Computed values

Calculations on Cu$_2$CdSnSe$_2$S$_2$ (#42) with LDA yield an energy of formation of -0.42 eV per atom.